At the r²SCAN level, Y6CoBi2 (space group P-62m) shows a formation energy of -0.55 eV atom⁻¹.
At the r²SCAN level, Co3SnB (space group Pm-3m) shows a modulus of rigidity of 97 GPa and an E-modulus of 248 GPa.
According to r²SCAN, the YRhCd2 (130) surface (space group Cmcm) has a surface energy per unit area of 1.05 J m⁻².
According to r²SCAN+rVV10, the (110) surface of antiperovskite Sc3AlC (space group Pm-3m) has a vacuum work function of 2.54 eV.
At the r²SCAN level, TlCu7Sb8F48 (space group Fm-3m) shows a computed electronic band gap of 0.21 eV.
According to r²SCAN, TiGeO4 (space group Cmcm) has a weight fraction released as O2 in the first step of 17.3 %.
At the r²SCAN level, the point defect N_i in TaRh5Ga4 (space group P4/mmm) shows a binding energy of a single interstitial N atom of 1.22 eV, a ΔV on adding one N atom of 6.7 Å3 and a change in total magnetic moment of the cell on adding one N atom of 0.00 μB.
According to DD-r²SCANH with spin-orbit coupling, K2BaSnTe4 (space group I-42m) has a computed electronic band gap of 1.86 eV.
At the r²SCAN+rVV10 level, ScSbTe3 (space group P21/m) shows a density ρ of 5.64 g/cm^3, an E_hull (compound itself excluded from the hull) of 15 meV atom⁻¹ and a cohesive energy of 3.67 eV atom⁻¹.
According to r²SCAN+U (on a learned potential's structures, which DFT didn't relax again where its forces were small, with any size correction from that potential's own relaxations), Ca3FeAlSi3O12 (space group Ia-3) has an interstitial Cu migration barrier along the lowest-energy path of 0.273 eV.
At the r²SCAN level, beta-Y2Si2O7 (space group C2/m) shows a low-frequency dielectric constant of 8.7.
At the GGA-PBEsol level, Ba8Sr7Bi8In8IrO48 (space group P1) shows a formation energy of -1.90 eV atom⁻¹.
According to r²SCAN, the Sr7CdAl12O24Se2 (01-12) surface (space group R3m) (remark: may be polar) has a surface energy per unit area of 1.30 J m⁻².
In experiments on GaAs (F-43m), the surface energy is 0.76 J/m² (single crystal, (110) face, double cantilever beam). According to r²SCAN, the GaAs (311) surface has a surface energy per unit area of 0.90 J m⁻².
At the r²SCAN+rVV10 level, Au3Te6Se4 (space group P-1) shows a formation energy of -0.10 eV atom⁻¹.
At the HSE level, Y16CoW7O48 (space group P1) shows a computed electronic band gap of 1.76 eV.